Relaxed structures from a DFT study of the aqueous half-reaction [WO2F3(OH)]²⁻ + e⁻ ⇌ [WO2F3(OH)]³⁻

They can include metastable forms and fragments. Learned potentials proposed many of the starting structures.

A dissolved species (3 F, 1 H, 3 O and 1 W atoms, charge -3, doublet), relaxed in B3LYP-D4 in a continuum of water:
8
pbc="F F F"
W -0.227 -0.316 -0.133
F -0.202 -2.291 0.497
F 1.87 -0.421 0.052
F 0.13 0.329 1.863
O -1.985 -0.2 0.23
O -0.002 1.642 -0.674
O -0.028 -0.881 -1.864
H 0.445 2.138 0.028

A dissolved species (3 F, 1 H, 3 O and 1 W atoms, charge -3, doublet), relaxed in B3LYP-D4 in a continuum of water:
8
pbc="F F F"
W 0.186 0.193 -0.153
F -1.565 0.006 -1.325
F 0.472 -1.643 -1.179
F 1.017 1.141 -1.798
O -0.783 -0.894 1.28
O 1.83 -0.048 0.562
O -0.478 1.782 0.437
H -0.68 -0.536 2.176

A dissolved species with 12 outer waters (3 F, 25 H, 15 O and 1 W atoms, charge -3, doublet), relaxed in B3LYP-D4 in a continuum of water:
44
pbc="F F F"
W -2.056 1.717 0.996
F -3.521 0.223 0.865
F -3.276 2.578 2.532
F -3.437 2.987 -0.045
O -1.429 1.228 -0.619
O -0.864 3.35 1.185
O -1.225 0.781 2.296
H 0.094 3.146 1.139
O 3.967 -1.539 -0.124
H 3.609 -2.366 0.266
H 3.804 -1.66 -1.085
O -1.328 5.727 0.101
H -0.832 6.353 0.649
H -1.153 4.831 0.517
O 0.443 -2.215 1.349
H 1.157 -2.856 1.152
H 0.794 -1.366 1.001
O 1.028 -0.244 -2.43
H 1.697 -0.941 -2.627
H 0.168 -0.685 -2.505
O 2.262 -4.632 -2
H 1.348 -4.858 -2.24
H 2.798 -5.37 -2.334
O 1.906 2.642 1.065
H 1.866 1.705 0.741
H 2.346 3.13 0.354
O 3.064 -2.087 -2.742
H 3.578 -2.104 -3.563
H 2.787 -3.02 -2.58
O 1.719 0.056 0.232
H 1.386 0.02 -0.697
H 2.578 -0.429 0.184
O -4.278 2.323 -2.429
H -3.962 2.578 -1.522
H -5.111 2.803 -2.542
O 2.625 -3.883 0.651
H 2.95 -4.611 1.203
H 2.491 -4.265 -0.247
O -3.016 -2.124 -0.23
H -3.802 -2.332 -0.754
H -3.209 -1.239 0.171
O -3.075 1.954 5.062
H -3.74 2.503 5.503
H -3.15 2.192 4.1

A dissolved species with 12 outer waters (3 F, 25 H, 15 O and 1 W atoms, charge -3, doublet), relaxed in B3LYP-D4 in a continuum of water:
44
pbc="F F F"
W 0.71 -0.012 -0.088
F 0.349 -1.94 0.575
F 2.725 -0.539 -0.03
F 1.296 0.476 1.872
O -0.971 0.476 0.4
O 1.217 1.866 -0.697
O 0.701 -0.589 -1.813
H 1.578 2.417 0.017
O 1.069 -3.132 -2.546
H 0.933 -2.173 -2.299
H 0.31 -3.577 -2.135
O 3.37 -3.006 -0.907
H 3.179 -2.106 -0.557
H 2.596 -3.188 -1.483
O 1.283 3.13 2.186
H 1.367 2.148 2.174
H 0.36 3.264 1.878
O -0.636 3.082 -2.233
H -0.749 3.987 -1.908
H 0.059 2.68 -1.642
O -2.658 -0.281 2.316
H -2.699 0.457 2.942
H -2.042 0.031 1.594
O -0.843 -2.265 2.981
H -0.345 -2.212 2.136
H -1.55 -1.588 2.86
O -1.778 -1.001 -2.861
H -2.249 -0.213 -2.509
H -0.847 -0.84 -2.561
O 2.941 1.827 -2.81
H 2.836 0.936 -3.176
H 2.324 1.84 -2.034
O 0.825 -1.324 4.945
H 0.216 -1.674 4.246
H 0.631 -1.859 5.729
O -2.696 1.308 -1.549
H -2.089 2.001 -1.894
H -2.172 0.952 -0.789
O -1.707 -3.05 -0.89
H -0.984 -2.687 -0.337
H -1.839 -2.363 -1.58
O -1.37 3.06 1.2
H -1.415 3.56 0.371
H -1.235 2.122 0.908
